[r²SCAN] Pt3Be2 [#164]: D_calc = 15.76 g cm⁻³, energy relative to competing phases = 27 meV atom⁻¹, cohesive energy (E_coh) = 5.59 eV/atom, density of states at the Fermi energy = 0.31 per eV per atom
[r²SCAN] Sr2ZnO3 [#15]: D_calc = 5.29 g cm⁻³, energy relative to competing phases = 10 meV atom⁻¹, cohesive energy (E_coh) = 4.78 eV/atom
[r²SCAN] YTiNbO6 [#14]: D_calc = 5.12 g cm⁻³, energy relative to competing phases = 7 meV atom⁻¹, cohesive energy (E_coh) = 7.00 eV/atom
[r²SCAN+rVV10] SrAuAs [P63/mmc]: D_calc = 8.18 g cm⁻³, energy relative to competing phases = -122 meV atom⁻¹, cohesive energy (E_coh) = 3.99 eV/atom, density of states at the Fermi energy = 0.03 per eV per atom
[r²SCAN] Mn2VGe [#225]: D_calc = 6.95 g cm⁻³, energy relative to competing phases = 1 meV atom⁻¹, cohesive energy (E_coh) = 3.99 eV/atom, density of states at the Fermi energy = 0.24 per eV per atom
[PBEsol] In8BiAs7 [#216]: D_calc = 5.85 g cm⁻³, energy relative to competing phases = 31 meV atom⁻¹, density of states at the Fermi energy = 0.01 per eV per atom
[r²SCAN+rVV10] RbAgSn3 [#107]: D_calc = 6.32 g cm⁻³, energy relative to competing phases = 11 meV atom⁻¹, cohesive energy (E_coh) = 3.06 eV/atom, density of states at the Fermi energy = 0.38 per eV per atom
[r²SCAN] Rb3NaMo2O8 [#164]: D_calc = 3.88 g cm⁻³, energy relative to competing phases = -3 meV atom⁻¹, cohesive energy (E_coh) = 4.93 eV/atom